{"compound": "GaTe", "system": "2D form, ε_biax = -2% in plane", "method": "DFT (LDA)", "electron effective mass m* [m_0]": 0.27}
{"compound": "ZnHgMg2S4", "space_group": "Cm", "method": "DFT-PBEsol", "electron effective mass m* [m_0]": 0.18}
{"compound": "Cs2ZrBrI5", "space_group": "I4mm", "method": "r²SCAN+D3(BJ)-ATM", "remark": "doubtful", "electron effective mass m* [m_0]": 1.17}
{"compound": "TaBiYKO6", "space_group": "P4mm", "method": "PBE+D3(BJ)", "electron effective mass m* [m_0]": 0.45}
{"compound": "ScIn3O6", "space_group": "R3", "method": "mBJ", "electron effective mass m* [m_0]": 0.37}
{"compound": "Mo2S3Te", "space_group": "Imm2", "system": "ε = +1.6% along [100], all other strain components zero", "method": "DFT (LDA)", "electron effective mass m* [m_0]": 0.60}
{"compound": "Sn2Ge2SSe3", "space_group": "Pm", "method": "vdW-DF-cx", "electron effective mass m* [m_0]": 0.35}
{"compound": "Cs2Rb2Se3S3", "space_group": "Cm", "method": "PBE+D3(BJ)", "electron effective mass m* [m_0]": 0.61}
{"compound": "In2Ga3AlN6", "space_group": "Cm", "system": "+1.5% biaxial strain in the (001) plane", "method": "DFT (LDA)", "electron effective mass m* [m_0]": 0.12}
{"compound": "Sr2ZrSnO6", "space_group": "I4/m", "method": "rSCAN", "electron effective mass m* [m_0]": 0.52}
{"compound": "GaB2N2P", "space_group": "P3m1", "method": "SCAN", "electron effective mass m* [m_0]": 0.41}
{"compound": "Cs2LiLuCl6", "space_group": "R-3m", "system": "+1.2% uniaxial strain along [11-20]", "method": "DFT (LDA)", "electron effective mass m* [m_0]": 1.16}
{"compound": "AuAsO2", "space_group": "R-3m", "method": "DFT-r2SCAN", "electron effective mass m* [m_0]": 0.42}
{"compound": "B4 MgO", "system": "shear strain of +5.4% between the [1-100] and [0001] directions", "method": "r²SCAN+D4", "electron effective mass m* [m_0]": 0.36}
{"compound": "SnO2", "space_group": "I41/amd", "system": "using the TiO2 cell parameters", "method": "DFT-r2SCAN", "electron effective mass m* [m_0]": 0.31, "experiment": "unstrained SnO2 (P42/mnm): electron mass = 0.3 m_e (density-of-states)"}
{"compound": "MoWO4", "space_group": "P-6m2", "system": "ε_biax = -1% in the (0001) plane", "method": "DFT-PBEsol", "electron effective mass m* [m_0]": 0.65}